Computed values

compound; symmetry; system; theory; remark; result
fcc Tc; -; (001) surface plane, t_film = 3.9 Å; DFT-LDA; doubtful: it includes the strain energy of another functional's geometry; surface energy 3.21 J m-2
InGa2Al3P5N; Cm; -; DFT (PBEsol); -; "average nearest-neighbor distance around P (CN = 4) 2.378 Å; average nearest-neighbor distance around N (CN = 4) 2.068 Å"
MoSeTe; P63mc; sheet, 3 layers; DFT (PBE); doubtful; electron affinity χ 5.34 eV
BaCa3F4Cl4; I4mm; -; r2SCAN meta-GGA; -; "mean electronic dielectric constant ε∞ 2.866; long-wavelength index of refraction (isotropic average) 1.693; double refraction (ne − no) -0.027"
CoF3 (cobalt fluoride); R-3c; (10-10) surface plane, t_film = 4.4 Å; PET-OMat-S (machine-learned potential); not the ground state; surface energy 0.22 J m-2
SrPbO3 (strontium lead oxide); Imma; -; DFT (PBEsol); -; "G_Hill 45.01 GPa; Young's modulus (Voigt–Reuss–Hill average) 119.7 GPa; highest zone-center phonon frequency of the computed cell 597.3 1/cm; Poisson's ratio (Hill) 0.330; vL (polycrystal) 4.807 km/s; transverse sound velocity vt of the polycrystalline aggregate 2.422 km/s"
SnSi3CGe3; Cm; (010) surface, 5.7 Å film; DFT (PBE); -; surface energy 0.78 J m-2
Cd3HgS3Se; P3m1; In substituting for Cd (site 3 of 3), x_In = 8.33%; DFT (PBEsol); -; "cell length a 4.197 Å; cell length c 13.71 Å; average distance from the dopant site to its 4 nearest neighbors 2.587 Å; volume change per atom 1.226 %"
Pb4C3Ge; P3m1; (11-20) surface plane, t_film = 7.9 Å; DFT (PBE); -; electron affinity χ 4.25 eV
GeSe2; -; two-dimensional (2D) nanosheet; DFT (PBE); -; "cell length a 3.627 Å; separation of the outermost nuclei along the surface normal 3.033 Å"
CsCl-type TaW; -; -; DFT (PBE); -; "cell length a 3.240 Å; theoretical density 17.81 g/cm3; mean nearest-neighbour distance 2.806 Å; minimum interatomic distance 2.806 Å"
LiAg intermetallic; I4_1/amd; -; DFT (PBE); -; formation energy per atom -0.20 eV per atom
AgCuAl2 intermetallic; P-6m2; -; DFT (PBEsol); -; formation energy per atom -0.10 eV per atom
Nb2O5; Pmmn; (010) surface, 19.3 Å film; r2SCAN meta-GGA; -; "mean nearest-neighbour distance 1.859 Å; z_max − z_min of the slab's atomic positions 17.50 Å; minimum interatomic distance 1.778 Å"
InSe; -; Ga substituting for In in a sheet, 1 in 16; PBE0@PBE; -; electron affinity χ 3.12 eV
PdTaNbS6 (palladium tantalum niobium sulfide); Cm; -; rev-vdW-DF2; -; density of states within about 0.4 eV of the Fermi energy 0.159 states/eV per atom
MnFe3; P4/mmm; neutral Fe vacancy (next to 4 Fe and 4 Mn), 32-atom cell; DFT (PBEsol); -; "mean radial displacement of the defect's first coordination shell (positive outward) -0.061 Å; maximum atomic displacement in the host lattice 0.062 Å"
VNiSi (vanadium nickel silicide); F-43m; -; r2SCAN meta-GGA; -; theoretical Eg 0.00 eV
HfZr2TiN4 (hafnium zirconium titanium nitride); P4/mmm; -; RPBE; doubtful: it includes the strain energy of another functional's geometry; formation energy per atom -1.51 eV per atom
LuScTaNbO8; P2; -; AM05; doubtful: it includes the strain energy of another functional's geometry; formation energy per atom -3.15 eV per atom
NiCu intermetallic; Pm-3m; (110) surface plane, t_film = 5.9 Å; DFT (PBEsol); doubtful; "density of states within about 0.2 eV of the Fermi energy 1.539 states/eV per atom; largest atomic spin magnetic moment 0.003 μ_B; electron spin polarization in an energy window around EF -66.21 %"
rock salt AlAs; Fm-3m; (001) surface plane, t_film = 7.9 Å; MS2; doubtful: it includes the strain energy of another functional's geometry; surface energy 0.61 J m-2
RhNiAs (rhodium nickel arsenide); P4/nmm; (100) surface plane, t_film = 12.4 Å; r2SCAN meta-GGA; -; density of states within about 0.2 eV of the Fermi energy 0.417 states/eV per atom
HfSiN2O; Cc; -; DFT-LDA; -; "theoretical density 5.626 g/cm3; mean nearest-neighbour distance 1.717 Å; cell length a 9.993 Å; unit-cell parameter b 5.578 Å; cell length c 5.309 Å; conventional unit-cell parameter β 91.34 deg"